DFT results

| compound | symmetry | case | functional | remark | result |
|---|---|---|---|---|---|
| Zr2Ta2C3 | C2/m | interstitial S | r2SCAN meta-GGA | - | change of the cell's net moment with one S atom added 0.00 μB |
| Ti3Nb2B6 | Cmmm | - | DFT (PBEsol) | - | shear modulus 212 GPa; Young's modulus 498 GPa |
| PbGeO3 | R-3 | neutral O vacancy | r2SCAN meta-GGA | - | change of the net moment by a vacancy 0.00 μB |
| Mn5Al | P2/m | - | r2SCAN meta-GGA | - | volume 14 Å³ per atom |
| Zr7Ir2Te2 | Imm2 | non-spin-polarized | r2SCAN meta-GGA | - | density 8.68 g/cm³; cohesive energy 6.12 eV/atom; states at Fermi level 0.878 per eV per atom |
| YCrO4F | P21/c | - | r2SCAN meta-GGA | - | formation energy -2.9 eV per atom |
| half-Heusler TiPtSn | - | - | r²SCAN+rVV10 | - | bulk modulus 156 GPa |
| La2MgRhO6 | P21/c | - | r2SCAN meta-GGA | the magnetic order is undecided | largest atomic moment 0.51 μB; magnetisation 0.09 T; lead of parallel spins over the best other order 3 meV per magnetic atom |
| TiV2O4 | C2/m | - | r²SCAN+U | - | density 4.78 g/cm³; energy above competing phases 65 meV/atom; states at Fermi level 0.23 per eV per atom |
| Ga2Al2TiO8 | C2/m | ion: H, by: interstitial, directions: 3 | r²SCAN (on a learned potential's structures, which DFT didn't relax again where its forces were small, with any size correction from that potential's own relaxations) | - | migration barrier for interstitial H in all three directions 1.916 eV |
| TaRuB | Pmma | - | r2SCAN meta-GGA | - | shear modulus 155 GPa; Young's modulus 399 GPa |
| calcium magnesium oxide | Pnma | (103)-oriented surface | r2SCAN meta-GGA | - | surface energy 1.4 J/m² |
| Sb2Te2S | R-3m | - | the single-layer tool (HSE06, on r²SCAN+D4's structure) | - | band gap of a free layer in HSE06 1.14 eV |
| Ca2ZnTeO6 | P21/c | - | HSE06 hybrid DFT | - | calculated band gap 4.2 eV |
| thorium titanate | C2/m | - | r2SCAN meta-GGA | - | depth of the self-trapped electron's level 1.06 eV; electron self-trapping energy 0.36 eV; depth of the level of an electron self-trapped on Ti 1.06 eV |
| CaPd4As2 | P42/mnm | - | r2SCAN meta-GGA | - | calculated band gap 0.0 eV |